Calculated properties

formula; symmetry; system; functional; remark; result
In2GaAlN4; Pm, monoclinic; +2% uniaxial strain along [010], other dimensions held; LDA; -; "directionally averaged hole effective mass (harmonic mean) 0.340 m_0; energy relative to the unstrained structure 4.031 meV/atom; uniaxial stress σ (positive in tension) 4.885 GPa"
PbCdSSe; R3m, rhombohedral; -; PBE; -; directionally averaged hole effective mass (harmonic mean) 0.459 m_0
Ga3AlP4; Pmm2, orthorhombic; -1% uniaxial strain along [001]; PBE+D3(BJ); -; "directionally averaged hole effective mass (harmonic mean) 0.254 m_0; energy relative to the unstrained structure 0.584 meV/atom; uniaxial stress σ (positive in tension) -0.876 GPa"
Ag2GaAlS4; Aem2, orthorhombic; -; PBEsol; doubtful; directionally averaged hole effective mass (harmonic mean) 0.885 m_0
rhombohedral double perovskite Ba2BiTaO6; -; +1% uniaxial strain along [1-100]; PBE; doubtful: the cells may differ in a second way, such as a distortion that only some of them made, so their differences needn't come from the stated change; "directionally averaged hole effective mass (harmonic mean) 0.439 m_0; energy relative to the unstrained structure -0.239 meV/atom; uniaxial stress σ (positive in tension) 1.022 GPa"
Cs3LuCl3Br3; R3m; at 0.5 GPa; PBEsol; doubtful; directionally averaged hole effective mass (harmonic mean) 2.215 m_0
MgCo2O3; P3m1, trigonal; -; mBJ; doubtful; directionally averaged hole effective mass (harmonic mean) 1.393 m_0
NbVO5; Cm, monoclinic; -; PBEsol; -; directionally averaged hole effective mass (harmonic mean) 2.048 m_0
MgAgAs-type TiPtGe; -; -0.8% biaxial strain in the (001) plane; WC; -; directionally averaged hole effective mass (harmonic mean) 0.646 m_0
Ba2SrTi3O9; Pm; +0.8% biaxial strain in the (001) plane; PBE; doubtful; directionally averaged hole effective mass (harmonic mean) 1.264 m_0
Cs4CdPb3Br12; Im-3m, cubic; +2.4% biaxial strain in the (001) plane; PBEsol; -; "directionally averaged hole effective mass (harmonic mean) 0.296 m_0; energy relative to the unstrained structure 6.893 meV/atom; average in-plane stress (tensile positive) 1.175 GPa"
LaBiAl2O6; P42/mcm, tetragonal; -1% biaxial strain in the (001) plane; r2SCAN; -; "directionally averaged hole effective mass (harmonic mean) 0.763 m_0; energy relative to the unstrained structure 2.592 meV/atom; average in-plane stress (tensile positive) -3.662 GPa"